DFT results

r2SCAN+rVV10 run on SiO2(101) surface (α-cristobalite) bearing 4.9 OH/nm² as single silanols, reaction O-SbCl2* + H2O + H2O → O-SbCl(OH)* + HCl + H2O (co-reactant's ligand exchange; following O-H* + SbCl3 → O-SbCl2* + HCl; the grafted Sb is bonded to one O of the surface), A = 1.63 nm² per surface cell (remark: not checked against measurements) finished: co-adsorption energy of both molecules before reaction (negative if bound) = -1.31 eV, reaction energy (from the separated reactants to the separated products) = 0.55 eV, reaction energy (from the separated reactants to the separated products, at the best site found) = 0.31 eV, reaction energy (from the separated reactants to the adsorbed products, before desorption) = -0.75 eV, desorption energy of both gaseous products = 1.30 eV